Y2Ir4CuGe3 (space group P-4m2) / DFT (r2SCAN) / imaginary part of the interband dielectric function at 3 eV: 12 / imaginary part of the interband dielectric function at 5 eV: 8.0
SrAgGa3 (space group I-4m2) / DFT (r2SCAN) / imaginary part of the interband dielectric function at 0.5 eV: 41 / imaginary part of the interband dielectric function at 0.75 eV: 28 / imaginary part of the interband dielectric function at 1 eV: 16 / imaginary part of the interband dielectric function at 1.25 eV: 13 / imaginary part of the interband dielectric function at 1.5 eV: 14 / imaginary part of the interband dielectric function at 2 eV: 24
Sc3AuN (space group R-3c) / DFT (r2SCAN) / imaginary part of the interband dielectric function at 0.5 eV: 20 / imaginary part of the interband dielectric function at 0.75 eV: 17 / imaginary part of the interband dielectric function at 1 eV: 15 / imaginary part of the interband dielectric function at 1.25 eV: 18 / imaginary part of the interband dielectric function at 1.5 eV: 13 / imaginary part of the interband dielectric function at 2 eV: 10
Y2CoIn (space group P4/mmm) / DFT (r2SCAN) / imaginary part of the interband dielectric function at 0.5 eV: 19 / imaginary part of the interband dielectric function at 0.75 eV: 18 / imaginary part of the interband dielectric function at 1 eV: 21 / imaginary part of the interband dielectric function at 1.25 eV: 18 / imaginary part of the interband dielectric function at 1.5 eV: 15 / imaginary part of the interband dielectric function at 2 eV: 15